Calculated properties

| formula | symmetry | case | method | remark | result | measured |
|---|---|---|---|---|---|---|
| tetragonal Au1 Ga1 I6 K2 | P4/mmm | - | SevenNet-0 (machine-learned potential) | without LO-TO splitting | maximum zone-center phonon frequency (no LO-TO splitting) 118 1/cm | - |
| cubic Fe7 W1 | Im3̄m | - | GGA-PBEsol | - | magnetic moment 1.72 Bohr magnetons per atom | - |
| rhombohedral Cu2 O1 | R3̄m | - | GGA-PBEsol | - | calculated smallest direct gap 1.142 eV | Cu2 O1 (cuprite, Pn-3m): band gap = 2.06 eV |
| orthorhombic Fe1 O4 Sb1 | F222 | +0.8% biaxial strain parallel to (100) | LDA+U | - | magnetic moment 0.00 Bohr magnetons per atom | - |
| BeSnO2 | I-42d | on the lattice of BeZnO2 | GGA-PBEsol | - | average nearest-neighbor distance 1.699 Å; average of the 4 shortest interatomic distances from the Sn site 2.201 Å | - |
| rhombohedral In1 Li1 | R3̄m | - | GGA-PBE | - | electronic density of states near the Fermi level (within about 0.2 eV) 0.447 states/eV per atom | - |
| CsScCl3 | P63/mmc | - | GGA-PBE | - | calculated Eg 0.00 eV | - |
| ZrN | Fm-3m | on the lattice of TiN | GGA-PBEsol | - | B0 669 GPa | unstrained ZrN (cubic rocksalt, Fm-3m): bulk modulus = 249 GPa |